ZB AlN containing 16.7% magnesium and 16.7% zirconium (cation basis), 0 GPa, Al32Mg8Zr8N48 quasirandom supercell, single configuration
functional: HSE06 on r²SCAN+rVV10 geometries
remark: not checked against measurements
E − E_wz: 67.8 meV per formula unit

splitting of SiH2N(CH3)2* into N(CH3)2* and SiH2* on the silicon-terminated (021) face of ZrSi2 (c the shortest axis, b the longest)
functional: rev-vdW-DF2
remark: this method missed its lab check
activation barrier relative to the adsorbed reactant: 0.40 eV

zinc-blende SiGe (F-43m), vacancy of Si next to a vacancy of Si, an ordered alloy, net spin 1 μB at charge +1 and 0 μB at charge 0
functional: HISS
remark: the same atoms are lower as another defect; it has rearranged away from the named sites; the spin is unsure; may be a broken-symmetry spin state; such values missed their lab check
luminescence band width at 0 K for capture of an electron by the defect with charge +1: 0.11 eV

gas-phase electron-impact dissociative ionization HfF2(OH) + e⁻ → OH⁺ + HfF2 + 2e⁻
functional: CCSD(T)//ωB97X-D3(BJ)
remark: not checked against measurements; the spin-orbit correction may lower a closed shell slightly too much
0 K thermochemical threshold energy: 18.33 eV